Calculated properties

crystal & symmetry & theory & mean atomic volume [Å^3/atom] \\
\hline
MoW$_{2}$S$_{8}$ & No. 164 & rev-vdW-DF2 & 21.9 \\